compound, symmetry, system, theory, lithium Bader net charge at a total defect charge of 0 [e], lithium Bader net charge at a total defect charge of -2 [e]
rhombohedral LaAlO3, R-3c, Li on Al's site, r2SCAN meta-GGA, 0.88, 0.89